First-principles data

We ran PBEsol on hcp-Ru STGB (10-12)[1-210] with Cr solute (solute concentration at the boundary of 1 atom/0.69 nm²) (remark: the same calculation in r2SCAN missed its lab check) and found that its minimum segregation energy over all sites, relative to a substitutional site in bulk Ru (negative if bound) is -0.51 eV.